DFT results

silicon (Si), Zn_Si–Zn_Si, charge -1, spin 1/2, about C2h symmetry, nucleus: Si with 1 Zn at 2.33 Å and 3 Si at 2.33 to 2.36 Å, 4.02 Å from the atom with the most spin, mean of 2 alike by r2SCAN on HSE06 geometries (remark: probably depends on the cell's size; rough, as it's sensitive to the k-mesh; the isotropic part lacks core polarization) → isotropic HFCC of ²⁹Si 6.29 MHz, ²⁹Si dipolar hyperfine coupling T (A∥ = a_iso + 2T) -0.81 MHz